DFT results

Calculations on Fe4Pd (I4/mmm) with r2SCAN yield an elastic shear modulus of 64 GPa and an elastic modulus of 171 GPa.

With r2SCAN, we obtain for Cr3 Ge1 Sb1 Si1 Ti3 (P-6) a volume of 15.7 Å3/atom.

With r2SCAN, we obtain for Cd1 Sn5 Zn9 Zr10 (Cm) (spin-unpolarized) a mass per unit volume of 7.61 g cm⁻³, a cohesive energy of the solid of 3.91 eV atom⁻¹ and a DOS(EF) of 0.629 per eV per atom.

Calculations on Se1 Te2 Zn3 (Cc) with HSE06 yield a computed minimum direct band gap of 2.23 eV.

With r2SCAN+rVV10, we obtain for Cu5 In1 Se4 (P3m1) a computed band-gap energy of 0.00 eV.

Calculations on the (211) surface of Fe7Si (Pm-3) with r2SCAN yield a specific surface energy of 2.08 J m⁻².

With r2SCAN, we obtain for Fe2 Li2 O9 Os2 (P-3c1) a bulk modulus B of 164 GPa.

Calculations on As2 Ba3 Fe2 O5 Sc2 (I4/mmm) (double counting: following, bands: pbesol, kelvin: 600) with PBEsol+DMFT at 600 K yield a share of the density of states projected onto magnetic ions at the poorer gap edge in dynamical mean-field theory (0 if there is no gap or a wide band sets it) of 0.00 %.

Calculations on anti-K2NiF4-type Ba4As2O with HSE06 yield a computed minimum direct band gap of 1.23 eV.

Calculations on Fe6 Si1 W1 (P4/mmm) with r2SCAN yield a net magnetization of 1.44 μB per atom.

Calculations on La1 O5 Ru1 Si1 (P2_12_12_1) with r2SCAN (remark: the magnetic order is undecided) yield a maximum magnetic moment on an individual atom of 0.60 μ_B, a spontaneous magnetization of 0.12 T and an energetic preference for ferromagnetism over the lowest-lying alternative ordering of -6 meV per magnetic atom.

Calculations on As1 La1 Mg2 S5 (P-1) with r2SCAN+rVV10 yield a mass per unit volume of 3.68 g cm⁻³, an energy above the lowest-energy combination of other phases of 72 meV/atom and a cohesive energy of the solid of 4.38 eV atom⁻¹.